Computed values

r2SCAN meta-GGA run on MgSc3N [Cm] finished: 3d orbital population per Sc atom (occupied states) = 1.8, barycentre of the filled part of the Sc 3d band referenced to the Fermi energy = -1.60 eV, 2p orbital population per N atom (occupied states) = 4.2, barycentre of the filled part of the N 2p band referenced to the Fermi energy = -4.31 eV
r2SCAN meta-GGA run on Rh6ScAs4 [P-6m2] finished: 4p orbital population per As atom (occupied states) = 3.4, barycentre of the filled part of the As 4p band referenced to the Fermi energy = -5.19 eV
r2SCAN meta-GGA run on La5MgAl3 [P63/mcm] finished: 5d orbital population per La atom (occupied states) = 2.3, barycentre of the filled part of the La 5d band referenced to the Fermi energy = -1.33 eV, 4f orbital population per La atom (occupied states) = 0.1, barycentre of the filled part of the La 4f band referenced to the Fermi energy = -0.83 eV, 3p orbital population per Al atom (occupied states) = 2.1, barycentre of the filled part of the Al 3p band referenced to the Fermi energy = -1.19 eV
r²SCAN+rVV10 run on Mn4BaSe8 [R-3m] finished: 5p orbital population per Ba atom (occupied states) = 6.0, barycentre of the filled part of the Ba 5p band referenced to the Fermi energy = -13.64 eV, 3d orbital population per Mn atom (occupied states) = 5.3, barycentre of the filled part of the Mn 3d band referenced to the Fermi energy = -3.69 eV, 4p orbital population per Se atom (occupied states) = 4.7, barycentre of the filled part of the Se 4p band referenced to the Fermi energy = -3.15 eV
r²SCAN+U run on Mn3F10 [P-1] finished: 3d orbital population per Mn atom (occupied states) = 4.7, occupied Mn 3d band center relative to the valence band maximum = -4.75 eV, 2p orbital population per F atom (occupied states) = 5.6, occupied F 2p band center relative to the valence band maximum = -4.48 eV
r2SCAN meta-GGA run on Bi2CaS2F4 [I4/mmm] finished: 2p orbital population per F atom (occupied states) = 5.7, occupied F 2p band center relative to the valence band maximum = -4.04 eV
r2SCAN meta-GGA run on Sn2Rh3Mg2 [R3m] finished: 4d orbital population per Rh atom (occupied states) = 8.7, barycentre of the filled part of the Rh 4d band referenced to the Fermi energy = -2.29 eV, 5s orbital population per Sn atom (occupied states) = 1.4, barycentre of the filled part of the Sn 5s band referenced to the Fermi energy = -7.97 eV, 5p orbital population per Sn atom (occupied states) = 3.0, barycentre of the filled part of the Sn 5p band referenced to the Fermi energy = -3.35 eV
r2SCAN meta-GGA run on luzonite-type InGa3P4 [P-43m] finished: 3p orbital population per P atom (occupied states) = 3.8, occupied P 3p band center relative to the valence band maximum = -2.93 eV
r²SCAN+rVV10 run on YSc3Te2 [C2/m] finished: 4d orbital population per Y atom (occupied states) = 2.3, 3d orbital population per Sc atom (occupied states) = 1.9, barycentre of the filled part of the Sc 3d band referenced to the Fermi energy = -1.17 eV, 5s orbital population per Te atom (occupied states) = 1.7, barycentre of the filled part of the Te 5s band referenced to the Fermi energy = -12.49 eV, 5p orbital population per Te atom (occupied states) = 4.6
r2SCAN meta-GGA run on Al5Cu3Sr [Cmcm] finished: 3d orbital population per Cu atom (occupied states) = 9.7, barycentre of the filled part of the Cu 3d band referenced to the Fermi energy = -3.88 eV, 3p orbital population per Al atom (occupied states) = 2.5, barycentre of the filled part of the Al 3p band referenced to the Fermi energy = -3.48 eV
r²SCAN+rVV10 run on SnO [Pbcm] finished: 5s orbital population per Sn atom (occupied states) = 1.5, occupied Sn 5s band center relative to the valence band maximum = -4.59 eV, 5p orbital population per Sn atom (occupied states) = 1.3, occupied Sn 5p band center relative to the valence band maximum = -3.27 eV, 2p orbital population per O atom (occupied states) = 5.0, occupied O 2p band center relative to the valence band maximum = -3.94 eV
r2SCAN meta-GGA run on AgAl2 [Pmmn] finished: 4d orbital population per Ag atom (occupied states) = 9.8, barycentre of the filled part of the Ag 4d band referenced to the Fermi energy = -5.85 eV, 3p orbital population per Al atom (occupied states) = 2.2, barycentre of the filled part of the Al 3p band referenced to the Fermi energy = -4.40 eV
r²SCAN+U run on FeGeSbO6 [P-31c] finished: 3d orbital population per Fe atom (occupied states) = 5.6, occupied Fe 3d band center relative to the valence band maximum = -5.94 eV, 4s orbital population per Ge atom (occupied states) = 0.6, occupied Ge 4s band center relative to the valence band maximum = -7.64 eV, 4p orbital population per Ge atom (occupied states) = 0.9, occupied Ge 4p band center relative to the valence band maximum = -4.52 eV
r2SCAN meta-GGA run on IrCoNb2Ge2 [Pm] finished: 4d orbital population per Nb atom (occupied states) = 4.1, occupied Nb 4d band center relative to the valence band maximum = -2.28 eV, 3d orbital population per Co atom (occupied states) = 7.9, occupied Co 3d band center relative to the valence band maximum = -1.72 eV, 5d orbital population per Ir atom (occupied states) = 7.9, occupied Ir 5d band center relative to the valence band maximum = -3.23 eV
r²SCAN+rVV10 run on Mg2NaRbAs2 [P4mm] finished: 4p orbital population per Rb atom (occupied states) = 6.0, occupied Rb 4p band center relative to the valence band maximum = -11.39 eV, 4s orbital population per As atom (occupied states) = 1.8, occupied As 4s band center relative to the valence band maximum = -9.55 eV, 4p orbital population per As atom (occupied states) = 4.9, occupied As 4p band center relative to the valence band maximum = -1.42 eV
r²SCAN+rVV10 run on In2ScYTe4 [P2/m] finished: 4d orbital population per Y atom (occupied states) = 1.9, 3d orbital population per Sc atom (occupied states) = 1.7, barycentre of the filled part of the Sc 3d band referenced to the Fermi energy = -3.15 eV, 5s orbital population per In atom (occupied states) = 1.9, barycentre of the filled part of the In 5s band referenced to the Fermi energy = -4.37 eV, 5p orbital population per In atom (occupied states) = 1.1
r2SCAN meta-GGA run on Pt6La2P3 [I41/amd] finished: 3p orbital population per P atom (occupied states) = 3.5, barycentre of the filled part of the P 3p band referenced to the Fermi energy = -5.07 eV
r2SCAN meta-GGA run on Sn7Ru2Y3 [Cmmm] finished: 5p orbital population per Sn atom (occupied states) = 2.7, barycentre of the filled part of the Sn 5p band referenced to the Fermi energy = -3.15 eV
r2SCAN meta-GGA run on ZnCuCa [Pmma] finished: 3d orbital population per Cu atom (occupied states) = 9.9, barycentre of the filled part of the Cu 3d band referenced to the Fermi energy = -3.01 eV, 3d orbital population per Zn atom (occupied states) = 10, barycentre of the filled part of the Zn 3d band referenced to the Fermi energy = -7.46 eV
r²SCAN+rVV10 run on C8H16N2O2 [P21/c] finished: 2p orbital population per N atom (occupied states) = 3.6, occupied N 2p band center relative to the valence band maximum = -6.34 eV
r2SCAN meta-GGA run on Co3Y2Si5 [C2/c] finished: 4d orbital population per Y atom (occupied states) = 2.4, barycentre of the filled part of the Y 4d band referenced to the Fermi energy = -3.17 eV, 3d orbital population per Co atom (occupied states) = 8.0, barycentre of the filled part of the Co 3d band referenced to the Fermi energy = -2.05 eV, 3p orbital population per Si atom (occupied states) = 2.8, barycentre of the filled part of the Si 3p band referenced to the Fermi energy = -4.01 eV
r²SCAN+rVV10 run on Hg3TeS2F6 [P-3m1] finished: 5d orbital population per Hg atom (occupied states) = 9.9, occupied Hg 5d band center relative to the valence band maximum = -6.68 eV, 5s orbital population per Te atom (occupied states) = 1.8, occupied Te 5s band center relative to the valence band maximum = -7.85 eV, 5p orbital population per Te atom (occupied states) = 1.3, occupied Te 5p band center relative to the valence band maximum = -6.23 eV
r2SCAN meta-GGA run on Sc6Ge2SbS3 [C2/m] finished: 3d orbital population per Sc atom (occupied states) = 1.8, barycentre of the filled part of the Sc 3d band referenced to the Fermi energy = -2.79 eV, 4s orbital population per Ge atom (occupied states) = 1.4, barycentre of the filled part of the Ge 4s band referenced to the Fermi energy = -8.46 eV, 4p orbital population per Ge atom (occupied states) = 3.4, barycentre of the filled part of the Ge 4p band referenced to the Fermi energy = -1.98 eV
r2SCAN meta-GGA run on IrK3F7 [Cm] finished: 3p orbital population per K atom (occupied states) = 6.0, occupied K 3p band center relative to the valence band maximum = -11.96 eV, 5d orbital population per Ir atom (occupied states) = 6.4, occupied Ir 5d band center relative to the valence band maximum = -3.23 eV, 2p orbital population per F atom (occupied states) = 5.6, occupied F 2p band center relative to the valence band maximum = -4.03 eV